Calculated properties

Formula  Space group  System  Theory  Result
Ta2MoN3  P-6, #174  -  GGA-PBEsol  volumetric mass density 12.53 g/cm^3; average nearest-neighbor distance 2.061 angstrom; lattice parameter a 5.151 angstrom; length of lattice vector c 2.882 angstrom; mean bond length between the Mo site and its 6 nearest neighbours 2.145 angstrom
Mn2Sb2Te5  P-3m1, #164  magnetic ordering: ferromagnetic  HSEsol  max. atomic spin moment ms 4.471 μ_B
Ga4TeSeS2  -  sheet  GGA-PBEsol  harmonic mean of the directional hole effective masses 0.198 m₀
Ga3AlAs4  P3m1, #156  -  DFT-LDA  wavenumber of the lowest-lying optical phonon at the Brillouin zone centre (negative if imaginary) 50.15 cm^-1
Zn8S2Se3Te3  Pm, #6  under biaxial strain of -1.5% in the (001) plane  GLLB-SC  harmonic mean of the directional hole effective masses 0.295 m₀
Ag2PdSn  Pm  -3% uniaxial strain along [001], other dimensions held  GGA-PBE  density of electronic states g(E) within roughly 0.2 eV on either side of the Fermi level 0.373 states/eV per atom; E_strain 7.589 meV atom⁻¹; uniaxial stress (+ tensile, − compressive) -4.655 GPa
iron digermanide (FeGe2)  Fmmm, #69  under biaxial strain of -1% in the (110) plane  GGA-PBEsol  longest Fe–neighbour distance in the first coordination sphere 2.515 angstrom; strain along the (110) plane normal 0.558 %
RuCu2Al6  I4/mmm  -  PET-OMAD-S (machine-learned potential)  wavenumber of the lowest-lying optical phonon at the Brillouin zone centre (negative if imaginary) 100.4 cm^-1